DFT results

Crystal	Space group	Case	Method	Remark	Result
one Li atom on free-standing pristine graphene	-	-	RPBE on r²SCAN+rVV10 geometries	the same calculation in r2SCAN+rVV10 missed its lab check	binding energy (at its deepest site, against the free atom, positive if bound) 1.03 eV; energy relative to the free atom (at the transition state for passing through) 6.63 eV
one In atom on a free-standing 1H-WSe2 sheet with an isolated W vacancy	-	-	HSE06+rVV10 on r²SCAN+rVV10 geometries	the same calculation in r2SCAN+rVV10 missed its lab check	binding energy (at its deepest site, against the free atom, positive if bound) 4.97 eV; energy relative to the free atom (at the transition state for passing through) -2.79 eV; energy relative to an adatom on the pristine sheet (at its deepest site) -4.10 eV; energy relative to an adatom on the pristine sheet (at the transition state for passing through) -1.92 eV
W/1H-WSe2 free-standing monolayer with one Se2 double vacancy, both Se atoms of a column removed (one W atom)	-	-	rev-vdW-DF2 on r²SCAN+rVV10 geometries	the same calculation in r2SCAN+rVV10 missed its lab check	binding energy (at its deepest site, against the free atom, positive if bound) 5.54 eV; energy relative to the free atom (at the transition state for passing through) -3.48 eV; energy relative to an adatom on the pristine sheet (at its deepest site) -4.22 eV; energy relative to an adatom on the pristine sheet (at the transition state for passing through) -2.16 eV
single rhodium adatom on an unsupported perfect monolayer of h-BN	-	-	r²SCAN+rVV10	this method missed its lab check	binding energy (at its deepest site, against the free atom, positive if bound) 1.00 eV; energy relative to the free atom (at the transition state for passing through) 4.73 eV; energy relative to bulk Rh (at its deepest site) 4.79 eV; energy relative to bulk Rh (at the transition state for passing through) 10.52 eV
one tin atom on an unsupported 1H-phase WSe2 monolayer with one selenium vacancy on the upper side	-	-	r²SCAN+rVV10	this method missed its lab check	binding energy (at its deepest site, against the free atom, positive if bound) 3.22 eV; energy relative to the free atom (at the transition state for passing through) 3.14 eV; energy relative to bulk Sn (at its deepest site) 0.17 eV; energy relative to bulk Sn (at the transition state for passing through) 6.53 eV; energy relative to an adatom on the pristine sheet (at its deepest site) -2.24 eV; energy relative to an adatom on the pristine sheet (at the transition state for passing through) 4.12 eV
Sc single atom on pristine 1T-phase PtS2 monolayer, free-standing	-	-	rev-vdW-DF2 on r²SCAN+rVV10 geometries	the same calculation in r2SCAN+rVV10 missed its lab check	binding energy (at its deepest site, against the free atom, positive if bound) 5.88 eV; energy relative to the free atom (at the transition state for passing through) -3.78 eV
one Cs atom on free-standing pristine monolayer 1H-MoS2	-	-	HSE06+rVV10 on r²SCAN+rVV10 geometries	the same calculation in r2SCAN+rVV10 missed its lab check	binding energy (at its deepest site, against the free atom, positive if bound) 2.18 eV; energy relative to the free atom (at the transition state for passing through) 11.06 eV
single Rh atom on suspended single-layer 1T-ZrS2 with one V_S in the top face	-	-	r²SCAN+rVV10	this method missed its lab check	binding energy (at its deepest site, against the free atom, positive if bound) 5.65 eV; energy relative to the free atom (at the transition state for passing through) -3.86 eV; energy relative to bulk Rh (at its deepest site) 0.14 eV; energy relative to bulk Rh (at the transition state for passing through) 1.93 eV; energy relative to an adatom on the pristine sheet (at its deepest site) -1.13 eV; energy relative to an adatom on the pristine sheet (at the transition state for passing through) 0.66 eV
Cu	Fm-3m	O-P pair (interstitial O and P on Cu's site), 108-site supercell, 3.24 Å apart, sharing 3 host neighbours, O beside 6 Cu	RPBE on rescaled r²SCAN geometries	not checked against measurements; may not be converged with the k-mesh	binding energy (positive if they attract) 0.029 eV
Pt (single atom) / free-standing pristine 1L 1H-MoS2	-	-	r²SCAN+rVV10	this method missed its lab check	binding energy (at its deepest site, against the free atom, positive if bound) 3.12 eV; energy relative to the free atom (at the transition state for passing through) 1.50 eV; energy relative to bulk Pt (at its deepest site) 2.99 eV; energy relative to bulk Pt (at the transition state for passing through) 7.61 eV
one Fe atom on free-standing monolayer 1H-TaS2 with one Ta vacancy	-	-	r²SCAN+rVV10 on rev-vdW-DF2 geometries	this method missed its lab check; noisy, as this method makes the sheet falsely magnetic	binding energy (at its deepest site, against the free atom, positive if bound) 8.22 eV; energy relative to an adatom on the pristine sheet (at its deepest site) -4.26 eV
one Y atom on suspended single-layer 1H-TaS2 with one O substituting for S on the upper side	-	-	rev-vdW-DF2	the same calculation in r2SCAN+rVV10 missed its lab check	binding energy (at its deepest site, against the free atom, positive if bound) 7.28 eV; energy relative to the free atom (at the transition state for passing through) -2.84 eV; energy relative to bulk Y (at its deepest site) -3.05 eV; energy relative to bulk Y (at the transition state for passing through) 1.39 eV; energy relative to an adatom on the pristine sheet (at its deepest site) -0.62 eV; energy relative to an adatom on the pristine sheet (at the transition state for passing through) 3.82 eV
Y (single atom) / free-standing pristine 1L 1H-MoS2	-	-	rev-vdW-DF2 on r²SCAN+rVV10 geometries	the same calculation in r2SCAN+rVV10 missed its lab check	binding energy (at its deepest site, against the free atom, positive if bound) 2.53 eV; energy relative to the free atom (at the transition state for passing through) 1.88 eV
Pd single atom on divacancy-defective freestanding h-BN monolayer	-	-	r²SCAN+rVV10	this method missed its lab check	binding energy (at its deepest site, against the free atom, positive if bound) 6.36 eV; energy relative to the free atom (at the transition state for passing through) -5.59 eV; energy relative to bulk Pd (at its deepest site) -1.92 eV; energy relative to bulk Pd (at the transition state for passing through) -1.15 eV; energy relative to an adatom on the pristine sheet (at its deepest site) -5.07 eV; energy relative to an adatom on the pristine sheet (at the transition state for passing through) -4.30 eV
one Al atom on unsupported monolayer h-BN with a hole formed by removing one N and its three neighbours, its 6 rim atoms replaced with O	-	-	rev-vdW-DF2 on r²SCAN+rVV10 geometries	the same calculation in r2SCAN+rVV10 missed its lab check	binding energy (at its deepest site, against the free atom, positive if bound) 0.43 eV; energy relative to the free atom (at the transition state for passing through) 0.09 eV; energy relative to an adatom on the pristine sheet (at its deepest site) -0.11 eV; energy relative to an adatom on the pristine sheet (at the transition state for passing through) 0.41 eV
Ca adatom on free-standing graphene with a hexavacancy (one six-membered ring missing) whose 6 rim atoms are replaced by O	-	-	r²SCAN+rVV10	this method missed its lab check	binding energy (at its deepest site, against the free atom, positive if bound) 2.17 eV; energy relative to bulk Ca (at its deepest site) 0.07 eV; energy relative to an adatom on the pristine sheet (at its deepest site) -0.98 eV
one Cu atom on free-standing monolayer h-BN with a four-atom hole (one N and its three neighbours)	-	-	rev-vdW-DF2 on r²SCAN+rVV10 geometries	the same calculation in r2SCAN+rVV10 missed its lab check	binding energy (at its deepest site, against the free atom, positive if bound) 4.33 eV; energy relative to an adatom on the pristine sheet (at its deepest site) -3.99 eV
one Pt atom on free-standing pristine monolayer h-BN, at 6% biaxial tension	-	-	RPBE on r²SCAN+rVV10 geometries	the same calculation in r2SCAN+rVV10 missed its lab check	binding energy (at its deepest site, against the free atom, positive if bound) 1.47 eV; energy relative to the free atom (at the transition state for passing through) 2.49 eV
one Mn atom on free-standing monolayer 1H-WS2 with two neighbouring S vacancies in the upper face	-	-	RPBE on r²SCAN+rVV10 geometries	the same calculation in r2SCAN+rVV10 missed its lab check	binding energy (at its deepest site, against the free atom, positive if bound) 2.66 eV; energy relative to the free atom (at the transition state for passing through) 1.17 eV; energy relative to an adatom on the pristine sheet (at its deepest site) -2.71 eV; energy relative to an adatom on the pristine sheet (at the transition state for passing through) 1.12 eV
one Mg atom on free-standing graphene with a four-atom hole (one C and its three neighbours)	-	-	rev-vdW-DF2 on r²SCAN+rVV10 geometries	the same calculation in r2SCAN+rVV10 missed its lab check	binding energy (at its deepest site, against the free atom, positive if bound) 0.86 eV; energy relative to the free atom (at the transition state for passing through) -0.83 eV; energy relative to an adatom on the pristine sheet (at its deepest site) -0.70 eV; energy relative to an adatom on the pristine sheet (at the transition state for passing through) -0.68 eV
Nb adatom on free-standing graphene with a divacancy	-	-	HSE06+rVV10 on r²SCAN+rVV10 geometries	the same calculation in r2SCAN+rVV10 missed its lab check	binding energy (at its deepest site, against the free atom, positive if bound) 8.44 eV; energy relative to the free atom (at the transition state for passing through) -6.25 eV; energy relative to an adatom on the pristine sheet (at its deepest site) -7.24 eV; energy relative to an adatom on the pristine sheet (at the transition state for passing through) -5.05 eV
one copper atom on an unsupported 1H-phase MoTe2 monolayer with one tellurium vacancy on the upper side	-	-	HSE06+rVV10 on r²SCAN+rVV10 geometries	the same calculation in r2SCAN+rVV10 missed its lab check	binding energy (at its deepest site, against the free atom, positive if bound) 3.54 eV; energy relative to an adatom on the pristine sheet (at its deepest site) -2.04 eV
Zr single atom on pristine 1T-phase TiS2 monolayer, free-standing	-	-	RPBE on r²SCAN+rVV10 geometries	the same calculation in r2SCAN+rVV10 missed its lab check	binding energy (at its deepest site, against the free atom, positive if bound) 6.16 eV; energy relative to the free atom (at the transition state for passing through) -4.61 eV
V/1H-WSe2 free-standing monolayer with one Se2 double vacancy, both Se atoms of a column removed (one V atom)	-	-	HSE06+rVV10 on r²SCAN+rVV10 geometries	the same calculation in r2SCAN+rVV10 missed its lab check	binding energy (at its deepest site, against the free atom, positive if bound) 3.22 eV; energy relative to the free atom (at the transition state for passing through) -0.94 eV; energy relative to an adatom on the pristine sheet (at its deepest site) -2.01 eV; energy relative to an adatom on the pristine sheet (at the transition state for passing through) 0.27 eV